First-principles data

1. WS⁺ + Cl dissociation pathway of isolated WSCl⁺: ωB97M-V//ωB97X-D3(BJ) (remark: not checked against measurements) dissociation energy at 0 K 3.98 eV
2. dissociation of gaseous AlH2(NCO)⁺ into AlH(NCO) and H⁺: ωB97M-V//ωB97X-D3(BJ) (remark: not checked against measurements) dissociation energy at 0 K 6.58 eV
3. the gas-phase dissociation AlH2(OtBu)⁻ → AlH(OtBu)⁻ + H: ωB97M-V//ωB97X-D3(BJ) (remark: not checked against measurements; the ion is at best metastable) dissociation energy at 0 K 2.42 eV
4. gas-phase dissociation InCl3(NHMe2)⁻ → InCl3⁻ + HNMe2: ωB97M-V//ωB97X-D3(BJ) (remark: not checked against measurements) dissociation energy at 0 K 0.47 eV